First-principles data

[harmonic transition-state theory on rev-vdW-DF2] the reaction IrCl3* + SiH3* → IrCl2* + SiH3Cl* on Si-terminated IrSi(011) (axes b < a < c) (remark: this method missed its lab check on barriers; a bond is so stretched that an adsorbate may be little more than its pieces; the path may rise further; the path may not begin at the reactant's pose; only an estimate, as no saddle converged): common logarithm of the rate constant of the forward reaction in s⁻¹ per site, at 200 °C and unit coverages = 7.3, common logarithm of the rate constant of the forward reaction in s⁻¹ per site, at 300 °C and unit coverages = 8.7, common logarithm of the rate constant of the forward reaction in s⁻¹ per site, at 400 °C and unit coverages = 9.7
[harmonic transition-state theory on optB88-vdW//rev-vdW-DF2] dissociation of adsorbed BO into adsorbed B and O on Si-terminated NiSi₂(111) (remark: the same calculation in rev-vdW-DF2 missed its lab check on barriers): log10 of the forward rate constant in s⁻¹ at 200 °C = -9.8, log10 of the forward rate constant in s⁻¹ at 300 °C = -5.8, log10 of the forward rate constant in s⁻¹ at 400 °C = -3.0, log₁₀(k_−1/s⁻¹), reverse step, per site with θ = 1 for each reacting adsorbate, T = 300 °C = 8.3
[harmonic transition-state theory on RPBE//rev-vdW-DF2] SiH₂F* → SiHF* + H* on the Si-terminated tetragonal WSi₂(112) surface: log10 of the forward rate constant in s⁻¹ at 200 °C = 5.9, log10 of the forward rate constant in s⁻¹ at 300 °C = 6.9, log10 of the forward rate constant in s⁻¹ at 400 °C = 7.7
[harmonic transition-state theory on optB88-vdW//rev-vdW-DF2] CH₃C + O → CH₂C + OH reaction with all species adsorbed on W(110) (remark: the same calculation in rev-vdW-DF2 missed its lab check on barriers): common logarithm of the rate constant of the forward reaction in s⁻¹ per site, at 200 °C and unit coverages = -5.3, common logarithm of the rate constant of the forward reaction in s⁻¹ per site, at 300 °C and unit coverages = -2.3, common logarithm of the rate constant of the forward reaction in s⁻¹ per site, at 400 °C and unit coverages = -0.1, log₁₀(k_−1/s⁻¹), reverse step, per site with θ = 1 for each reacting adsorbate, T = 300 °C = 9.6
[harmonic transition-state theory on RPBE//rev-vdW-DF2] dissociation of adsorbed CH₃O into adsorbed HCHO and H on the Al/Ir-terminated IrAl(110) surface: log10 of the forward rate constant in s⁻¹ at 200 °C = 2.9, log10 of the forward rate constant in s⁻¹ at 300 °C = 4.6, log10 of the forward rate constant in s⁻¹ at 400 °C = 5.7, log₁₀(k_−1/s⁻¹), reverse step, per site with θ = 1 for each reacting adsorbate, T = 300 °C = 5.0
[harmonic transition-state theory on rev-vdW-DF2] AlI* + H* → Al* + HI* on the Al-terminated Al₃Ta(110) surface (remark: this method missed its lab check on barriers; the surface itself rearranges; probably too high; only an estimate, as no saddle converged): common logarithm of the rate constant of the forward reaction in s⁻¹ per site, at 200 °C and unit coverages = 2.9, common logarithm of the rate constant of the forward reaction in s⁻¹ per site, at 300 °C and unit coverages = 5.0, common logarithm of the rate constant of the forward reaction in s⁻¹ per site, at 400 °C and unit coverages = 6.5
[harmonic transition-state theory on r2SCAN+rVV10//rev-vdW-DF2] the reaction CH3C(C)CH2* + O* → CH3C(C)CH* + OH* on Ru(0001) (remark: the same calculation in rev-vdW-DF2 missed its lab check on barriers): common logarithm of the rate constant of the forward reaction in s⁻¹ per site, at 200 °C and unit coverages = -2.4, common logarithm of the rate constant of the forward reaction in s⁻¹ per site, at 300 °C and unit coverages = 0.3, common logarithm of the rate constant of the forward reaction in s⁻¹ per site, at 400 °C and unit coverages = 2.3, log₁₀(k_−1/s⁻¹), reverse step, per site with θ = 1 for each reacting adsorbate, T = 300 °C = 4.3
[harmonic transition-state theory on RPBE//rev-vdW-DF2] the reaction SiH2Br* → SiH2* + Br* on Si/Ti-terminated C54-TiSi2(131) (axes a < b < c): log10 of the forward rate constant in s⁻¹ at 200 °C = 12.3, log10 of the forward rate constant in s⁻¹ at 300 °C = 12.4, log10 of the forward rate constant in s⁻¹ at 400 °C = 12.4, log₁₀(k_−1/s⁻¹), reverse step, per site with θ = 1 for each reacting adsorbate, T = 300 °C = 4.0
[harmonic transition-state theory on optB88-vdW//rev-vdW-DF2] surface reaction SiF₂N(CH₃)₂_ads → N(CH₃)₂_ads + SiF₂_ads on tetragonal MoSi₂(112), Si termination (remark: the same calculation in rev-vdW-DF2 missed its lab check on barriers): log10 of the forward rate constant in s⁻¹ at 200 °C = 6.2, log10 of the forward rate constant in s⁻¹ at 300 °C = 7.4, log10 of the forward rate constant in s⁻¹ at 400 °C = 8.3, log₁₀(k_−1/s⁻¹), reverse step, per site with θ = 1 for each reacting adsorbate, T = 300 °C = 9.5
[harmonic transition-state theory on r2SCAN+rVV10//rev-vdW-DF2] dissociation of adsorbed CH₃C(CH₂)NH₂ into adsorbed CH₃C(CH₂)NH and H on the Ni/Si-terminated NiSi(111) surface (remark: the same calculation in rev-vdW-DF2 missed its lab check on barriers): log10 of the forward rate constant in s⁻¹ at 200 °C = 1.7, log10 of the forward rate constant in s⁻¹ at 300 °C = 3.7, log10 of the forward rate constant in s⁻¹ at 400 °C = 5.2, log₁₀(k_−1/s⁻¹), reverse step, per site with θ = 1 for each reacting adsorbate, T = 300 °C = -1.5, base-10 logarithm of the reactive sticking coefficient at 300 °C = 0.0
[harmonic transition-state theory on RPBE//rev-vdW-DF2] scission of Ni(CH₂CHCH₂)* into Ni(CH₂CCH₂)* and H* on the (100) face of the δ phase of Ni₂Si terminated by Ni (axes b < a < c) (remark: the barrier may be too low, as DFT didn't follow the whole path): log10 of the forward rate constant in s⁻¹ at 200 °C = 3.2, log10 of the forward rate constant in s⁻¹ at 300 °C = 5.0, log10 of the forward rate constant in s⁻¹ at 400 °C = 6.3, log₁₀(k_−1/s⁻¹), reverse step, per site with θ = 1 for each reacting adsorbate, T = 300 °C = 9.8
[harmonic transition-state theory on r2SCAN+rVV10//rev-vdW-DF2] surface reaction between Zn(C₂H₅)₂* and IrCl(CO)₃* giving Zn(C₂H₅)₂Cl* and Ir(CO)₃* on iridium (111) (remark: the same calculation in rev-vdW-DF2 missed its lab check on barriers; a reactant or product has no intact minimum; further bonds break past the saddle): common logarithm of the rate constant of the forward reaction in s⁻¹ per site, at 200 °C and unit coverages = 12.0, common logarithm of the rate constant of the forward reaction in s⁻¹ per site, at 300 °C and unit coverages = 12.1, common logarithm of the rate constant of the forward reaction in s⁻¹ per site, at 400 °C and unit coverages = 12.2
[harmonic transition-state theory on RPBE//rev-vdW-DF2] I atom transfer from adsorbed SiFI₃ to the Si-terminated Mo₃Si(110) surface, leaving SiFI₂* (remark: the barrier may be too low, as DFT didn't follow the whole path): log10 of the forward rate constant in s⁻¹ at 200 °C = 10.9, log10 of the forward rate constant in s⁻¹ at 300 °C = 11.2, log10 of the forward rate constant in s⁻¹ at 400 °C = 11.4, log₁₀(k_−1/s⁻¹), reverse step, per site with θ = 1 for each reacting adsorbate, T = 300 °C = 4.9, base-10 logarithm of the reactive sticking coefficient at 300 °C = -0.2
[harmonic transition-state theory on rev-vdW-DF2] splitting of adsorbed Ta(NH)F₄ into adsorbed Ta(NH)F₃ and one fluorine adatom on the nitrogen-terminated (101̄1) plane of epsilon-phase TaN (remark: this method missed its lab check on barriers; the barrier may be too low, as DFT didn't follow the whole path): log10 of the forward rate constant in s⁻¹ at 200 °C = 11.3, log10 of the forward rate constant in s⁻¹ at 300 °C = 11.6, log10 of the forward rate constant in s⁻¹ at 400 °C = 11.8, log₁₀(k_−1/s⁻¹), reverse step, per site with θ = 1 for each reacting adsorbate, T = 300 °C = 0.6
[harmonic transition-state theory on rev-vdW-DF2] splitting of CH₂CO* into CH₂* and CO* on the CoSi₂(111) surface with silicon as the outermost layer (remark: this method missed its lab check on barriers): log10 of the forward rate constant in s⁻¹ at 200 °C = 2.2, log10 of the forward rate constant in s⁻¹ at 300 °C = 4.3, log10 of the forward rate constant in s⁻¹ at 400 °C = 5.7, log₁₀(k_−1/s⁻¹), reverse step, per site with θ = 1 for each reacting adsorbate, T = 300 °C = 1.5, base-10 logarithm of the reactive sticking coefficient at 300 °C = -0.1
[harmonic transition-state theory on rev-vdW-DF2] decomposition of surface-bound CFO to surface-bound CF and oxygen adatom on Rh(211) (remark: this method missed its lab check on barriers): log10 of the forward rate constant in s⁻¹ at 200 °C = -0.3, log10 of the forward rate constant in s⁻¹ at 300 °C = 1.8, log10 of the forward rate constant in s⁻¹ at 400 °C = 3.4, log₁₀(k_−1/s⁻¹), reverse step, per site with θ = 1 for each reacting adsorbate, T = 300 °C = 1.2